Calculated properties

Calculations on HfCuScSe4 (space group Imma) with LDA yield a theoretical energy separation between the highest filled and lowest empty states of 0.000 eV.
With HSE06, we obtain for a neutral Sb vacancy defect (site 7 of 8) in Al3Ga5Sb8 (space group Cm) (48-atom cell) a theoretical energy separation between the highest filled and lowest empty states of 0.000 eV.
Calculations on a neutral S vacancy defect (6-fold site) in ZrBa6S8 (space group Fm-3m) (30-atom cell) with r2SCAN+D3(BJ)-ATM yield a theoretical energy separation between the highest filled and lowest empty states of 0.000 eV.
Calculations on a neutral S vacancy defect (site 6 of 8) in TiZr2HfS8 (space group Cm) (24-atom cell) with LDA (remark: doubtful: the moment doesn't fit the electron count, so bands are partly filled on this k-mesh) yield a theoretical energy separation between the highest filled and lowest empty states of 0.000 eV.
Calculations on a neutral Al antisite on the Te site (site 2 of 2) in Al2SrTe4 (space group Cccm) (28-atom cell) with revM06 yield a theoretical energy separation between the highest filled and lowest empty states of 1.879 eV, a net spin magnetization integrated over the cell of 1 Bohr magnetons and a largest atomic spin magnetic moment of 0.155 Bohr magnetons.
With WC, we obtain for substitutional W on the Bi site in trirutile-type Bi2MgO6 (1 in 8) a theoretical energy separation between the highest filled and lowest empty states of 0.000 eV.
With evGW@r2SCAN, we obtain for a neutral Cl vacancy defect (site 1 of 3) in TaCl4 (space group C2/m) (40-atom cell) a theoretical energy separation between the highest filled and lowest empty states of 2.318 eV.
With HSE06, we obtain for Mo substituting for Mg in chalcopyrite MgSiP2 (space group I-42d) (25% Mo) a theoretical energy separation between the highest filled and lowest empty states of 0.623 eV.
With HSE06, we obtain for substitutional Sb on the Ge site in GeSi4 (space group I41/a) (1 in 8) a theoretical energy separation between the highest filled and lowest empty states of 0.000 eV.
With PBEsol, we obtain for Ni substituting for Pd (10-fold site) in a sheet of Pd5SnSe2 (1 in 20) a theoretical energy separation between the highest filled and lowest empty states of 0.000 eV.
Calculations on Sc3Y5Sb8 (space group R-3m) with HSE06 yield a theoretical energy separation between the highest filled and lowest empty states of 0.000 eV.
With vdW-DF-cx, we obtain for substitutional Te on the As site (site 3 of 3) in Al7N2As5 (space group Cm) (1 in 10) a theoretical energy separation between the highest filled and lowest empty states of 0.000 eV.